compound  symmetry  system  functional  remark  result
yttrium indium fluoride (YInF₆)  #123  +0.75% biaxial strain in the (110) plane  r²SCAN+SOC  -  E_strain 0.855 meV atom⁻¹; average in-plane stress (tensile positive) 0.959 GPa
ZrMoP  P-62m  -0.8% biaxial strain in the (0001) plane  CHGNet 0.3.0 (machine-learned potential)  -  E_strain 1.141 meV atom⁻¹; average in-plane stress (tensile positive) -1.249 GPa
Al₆N₅P  #156  +2% biaxial strain in the (0001) plane  PET-MAD-S 1.6 (machine-learned potential)  -  E_strain 8.916 meV atom⁻¹; average in-plane stress (tensile positive) 5.953 GPa
In₅GaAsP₂Sb₃  #6  +3.6% shear strain between [010] and [001]  GGA-PBEsol  -  E_strain 2.503 meV atom⁻¹; shear stress 0.763 GPa
intermetallic FeCoPdNi  #47  -2% uniaxial strain along [100]  MACE-MPA-0 (machine-learned potential)  -  E_strain 2.261 meV atom⁻¹; uniaxial tensile stress (negative in compression) -2.757 GPa
BiIn3O6  R3  +2% biaxial strain in the (11-20) plane, other dimensions held  GGA-PBEsol  -  E_strain 9.334 meV atom⁻¹; average in-plane stress (tensile positive) 5.704 GPa
cobalt nickel silicide (Co₃NiSi₈)  #47  +3% biaxial strain in the (001) plane  GFN1-xTB (tight binding)  -  E_strain 13.96 meV atom⁻¹; average in-plane stress (tensile positive) 4.415 GPa
Ru3Rh  P-6m2  -1.5% biaxial strain in the (0001) plane  PET-MAD-S 1.6 (machine-learned potential)  -  E_strain 11.07 meV atom⁻¹; average in-plane stress (tensile positive) -9.082 GPa
hafnium titanium vanadium nitride (HfTi₃VN₅)  #8  +2% biaxial strain in the (100) plane  GFN1-xTB (tight binding)  -  E_strain 10.26 meV atom⁻¹; average in-plane stress (tensile positive) 8.158 GPa
GaTaCGe  #156  -2% biaxial strain in the (0001) plane  SevenNet-0 (machine-learned potential)  doubtful: it relaxed to a cell whose proportions differ from the given one's by over 8%  E_strain 4.480 meV atom⁻¹; average in-plane stress (tensile positive) -2.127 GPa
columbite TiO₂  -  +0.5% biaxial strain in the (010) plane  PET-MAD-S 1.6+D3(BJ) (machine-learned potential)  -  E_strain 0.592 meV atom⁻¹; average in-plane stress (tensile positive) 1.855 GPa
CdMn4S5  R-3m  +0.75% biaxial strain in the (0001) plane  MACE-MPA-0 (machine-learned potential)  -  E_strain 0.497 meV atom⁻¹; average in-plane stress (tensile positive) 0.596 GPa
Ca₂SnTeO₆  #12  +1.5% biaxial strain in the (001) plane, other dimensions held  SevenNet-l3i5 (machine-learned potential)  -  E_strain 5.379 meV atom⁻¹; average in-plane stress (tensile positive) 4.062 GPa
ordered SnS₀.₅Se₁.₅  #156  -1% biaxial strain in the (0001) plane  PET-OMat-S+D3(BJ) (machine-learned potential)  -  E_strain 1.909 meV atom⁻¹; average in-plane stress (tensile positive) -1.243 GPa
intermetallic Co₅Pd₃  #6  +1% biaxial strain in the (100) plane, other dimensions held  MEAM (force field)  -  E_strain 3.922 meV atom⁻¹; average in-plane stress (tensile positive) 4.848 GPa
ZrSn₄S₈Se₂  #156  +1% biaxial strain in the (0001) plane  PBE+D3(BJ)  -  E_strain 1.950 meV atom⁻¹; average in-plane stress (tensile positive) 1.384 GPa